{"compound": "B2 YIn", "space_group": "Pm-3m", "system": "neutral C interstitial, 32-atom cell", "method": "HSE", "mean density of states in a window of roughly ±0.4 eV centred on EF [states/eV per atom]": 0.422}
{"compound": "Mn₆Co₅Pt", "space_group": "No. 71", "system": "neutral Mn vacancy (next to 7 Co, 6 Mn and 1 Pt), 24-atom simulation cell, with respect to the elemental phases", "method": "HSE", "remark": "doubtful: it includes the strain energy of another functional's geometry", "defect formation enthalpy ΔHf [eV]": 0.15}
{"compound": "Cd₂HgTe₃", "space_group": "No. 31", "system": "(100) surface plane, thickness t = 4.6 Å", "method": "GAM", "remark": "doubtful: it includes the strain energy of another functional's geometry", "surface formation energy [J/m²]": 0.11}
{"compound": "BaZrO3", "space_group": "I4/mcm", "system": "C substituting for O (6-fold site), 1 in 24", "method": "DFT-LDA", "remark": "doubtful: it includes the strain energy of another functional's geometry", "ΔE_sub [eV]": 9.98}
{"compound": "rubidium oxide", "system": "slab model of the (10-10) surface, about 14 Å thick, with cesium in place of the outermost rubidium", "method": "HSE", "electron affinity χ [eV]": 1.25}
{"compound": "nickel metavanadate", "space_group": "No. 38", "system": "(010) surface plane, thickness t = 5.3 Å", "method": "r2SCAN+rVV10", "net magnetization [μ_B/atom]": 0.22}
{"compound": "Y₂GeAs", "space_group": "No. 63", "system": "(001) surface plane, thickness t = 7.9 Å", "method": "DFT-LDA", "work function [eV]": 3.60}
{"compound": "Cs₃TeO₄F", "space_group": "No. 215", "system": "Cl replacing O, 1 in every 16 substituted", "method": "HSE", "remark": "doubtful", "calculated width of the largest electronic gap close to EF [eV]": 1.752}
{"compound": "Be₆NiZn", "space_group": "No. 166", "system": "(11-20) surface plane, thickness t = 5.5 Å", "method": "GGA-PBEsol", "surface formation energy [J/m²]": 1.87}
{"compound": "CoAu2In2", "space_group": "P3m1", "system": "Ga substituting for Au (11-fold site), 1 in 12", "method": "HSE", "remark": "doubtful", "DOS spin polarization near EF [%]": -18.17, "total magnetic moment per cell [Bohr magnetons]": 11.25}
{"compound": "HfZr₂O", "space_group": "No. 52", "method": "r²SCAN", "mean density of states in a window of roughly ±0.4 eV centred on EF [states/eV per atom]": 0.495}
{"compound": "HfGa2-type TiAl₂", "method": "GGA-PBEsol", "mean density of states in a window of roughly ±0.4 eV centred on EF [states/eV per atom]": 0.462}
{"compound": "C40 tantalum disilicide", "space_group": "No. 181", "system": "Na replacing Si, 16.7% Na substitution", "method": "LDA (VWN)", "mean density of states in a window of roughly ±0.4 eV centred on EF [states/eV per atom]": 0.477}
{"compound": "orthorhombic lanthanum tantalate", "system": "(110) surface plane, thickness t = 11.4 Å", "method": "N12-SX", "electron affinity χ [eV]": 1.07}
{"compound": "LiC₂HO₂", "space_group": "No. 2", "system": "(010) surface plane, thickness t = 9.4 Å", "method": "N12", "ionization energy [eV]": 6.18}
{"compound": "Hf₃TaMn₄", "space_group": "No. 123", "system": "(110) surface plane, thickness t = 4.4 Å", "method": "GGA-PBEsol", "mean density of states in a window of roughly ±0.2 eV centred on EF [states/eV per atom]": 1.224, "DOS spin polarization near EF [%]": -40.80, "highest spin magnetic moment among all atomic sites [Bohr magnetons]": 2.022}
{"compound": "RbSrSb", "space_group": "No. 129", "system": "(100) surface plane, thickness t = 5.6 Å", "method": "HSE", "electron affinity χ [eV]": 1.52}
{"compound": "Ni₂Sn₂Sb", "space_group": "No. 11", "method": "HSE", "calculated band-gap energy [eV]": 0.00}
{"compound": "Sn₄TeS₇", "space_group": "No. 42", "method": "rVV10", "Hill-averaged shear modulus GH [GPa]": 12.73, "polycrystalline Young's modulus (Hill) [GPa]": 33.48, "highest Γ-point phonon frequency of the simulation cell [cm⁻¹]": 343.3, "ΔE_mix vs. P42/nmc SnS₂ and P42/nmc SnTe₂ [meV atom⁻¹]": 9.672, "VRH Poisson's ratio": 0.315}
{"compound": "Na₄Al₃GaP₄H₄", "space_group": "No. 8", "method": "r²SCAN", "ρ [g cm⁻³]": 2.239, "mean NN distance [Å]": 2.011, "unit cell dimension a [Å]": 22.44, "b-axis lattice constant [Å]": 3.849, "c-axis lattice parameter [Å]": 6.664, "conventional unit-cell parameter β [°]": 107.3}
{"compound": "silver copper sulfide", "space_group": "No. 63", "system": "neutral Cu antisite on the Ag site, 24-atom simulation cell, with respect to the elemental phases", "method": "HSE", "remark": "doubtful: it includes the strain energy of another functional's geometry", "defect formation enthalpy ΔHf [eV]": -0.14}
{"compound": "Hf2ZrNi4Sb4", "space_group": "I-42m", "system": "neutral Sb interstitial, 33-atom cell, from the pure elements", "method": "BEEF-vdW", "remark": "doubtful: it includes the strain energy of another functional's geometry", "defect formation enthalpy ΔHf [eV]": 2.08}
{"compound": "YTi₂S₄I", "space_group": "No. 123", "system": "(101) surface plane, thickness t = 4.1 Å", "method": "GGA-PBEsol", "mean density of states in a window of roughly ±0.2 eV centred on EF [states/eV per atom]": 0.852}
{"compound": "CaIrP", "space_group": "P213", "system": "(001) surface, 6.1 Å film", "method": "PET-MAD-S 1.6 (machine-learned potential)", "surface formation energy [J/m²]": 1.41}